Simulation summary

AlIn4AsSb4 (Imm2), Sn_Sb (site 2 of 4), 1 in 12; DFT-r2SCAN; ΔE_sub: 1.03 eV